HSE06 hybrid DFT predicts that the N-decorated V_O near the interface between Al2O3 and In0.5Ga0.5As(110) (in amorphous Al2O3, 0.3 Å from interface 1, where Al2O3 meets the top (110) surface of In0.5Ga0.5As) (remark: one site in one model; one charge is only metastable; the glass itself may hold the carrier; includes a wider rearrangement of the stack; this method missed its lab check) has a transition level above valence band of In0.5Ga0.5As (0/-1) of 0.88 eV.